Relaxed structures from a DFT study of MgZnO2 (Pmc21) with Sn on 12.5% of the Zn sites (2.6×10²¹ cm⁻³); ordered alloy, periodic array of neutral dopants, at the undoped r2SCAN lattice

They can include metastable forms, forms that only their symmetry keeps from distorting, and reference structures, such as a clean host or a free molecule. Many lattices were held, and may come from another functional.

A doped cell (8 Mg, 16 O, 1 Sn and 7 Zn atoms), relaxed in r2SCAN on the undoped crystal's lattice:
32
Lattice="0 -5.614 5.1527 0 5.614 5.1527 -6.5291 0 -5.1527" pbc="T T T"
O -4.897 -1.861 -2.001
O -6.527 0.866 -1.894
Zn -4.897 -1.912 -0.028
Mg -3.255 0.957 0.089
Zn -4.897 3.828 0.152
O -4.897 -3.879 0.363
O -6.503 -0.939 0.598
O -3.291 -0.939 0.598
O -1.58 1.842 0.566
O -4.897 1.898 0.583
Zn -1.717 -3.693 2.543
Zn -1.548 1.921 2.543
Sn -4.897 -3.563 2.556
Mg -0.035 -0.995 2.638
Mg -3.254 -0.865 2.561
Zn -4.897 1.858 2.602
Mg -3.229 4.619 2.638
O -3.173 1.014 3.067
O -1.693 -1.845 3.194
O -1.571 3.769 3.194
O -3.266 -4.748 3.258
O -4.897 -1.242 3.467
Mg -0.03 -4.752 5.025
Mg -3.234 0.862 5.025
Zn -1.625 -1.888 5.175
Mg -0.01 0.957 5.242
Zn -1.639 3.726 5.175
O -1.685 1.842 5.718
O -3.188 -0.913 5.854
O -0.076 4.701 5.854
Mg -0.01 -0.865 7.714
O -0.091 1.014 8.22

A doped cell (8 Mg, 16 O, 1 Sn and 7 Zn atoms), relaxed in r2SCAN on the undoped crystal's lattice:
32
Lattice="0 -5.614 5.1527 0 5.614 5.1527 -6.5291 0 -5.1527" pbc="T T T"
O -4.897 -1.697 -2.159
O -4.897 -3.752 -0.297
Zn -4.897 -1.828 -0.158
Zn -4.897 3.788 0.207
Mg -3.255 0.948 0.256
O -6.492 -0.983 0.62
O -3.302 -0.983 0.62
O -1.559 1.87 0.594
O -4.897 1.899 0.699
Sn -4.897 -3.807 2.485
Zn -1.702 -3.738 2.569
Mg -6.52 -1.026 2.572
Mg -3.273 -1.026 2.572
Mg -0.069 -0.905 2.579
Zn -1.563 1.876 2.569
Mg -3.195 4.709 2.579
Zn -4.897 1.907 2.746
O -3.153 0.847 2.968
O -1.64 -1.884 3.175
O -1.624 3.73 3.175
O -4.897 -1.86 3.33
O -3.229 -4.709 3.415
O -0.035 0.905 3.415
Mg -0.047 -4.678 4.946
Mg -3.217 0.936 4.946
Zn -1.615 -1.874 5.159
Zn -1.65 3.74 5.159
Mg -0.01 0.948 5.408
O -1.705 1.87 5.746
O -3.207 -0.854 5.756
O -0.057 4.76 5.756
O -0.111 0.847 8.121
